Simulation summary

compound, case, method, remark, core-level C 1s binding-energy shift (relative to C bonded to 3 H and N in gaseous NMe3) [eV]
F-terminated amorphous SiO2 (4.1 F nm⁻²), "C atom (bonded to 3 H and N; one of 3 alike) of intact adsorbed NMe3, adsorbate coverage of 0.69 per nm²", PBEsol ΔSCF on r2SCAN+rVV10 geometries, "not checked against measurements; one small patch, and a learned potential made the glass; the surface is metastable, as it has a lower form", 0.96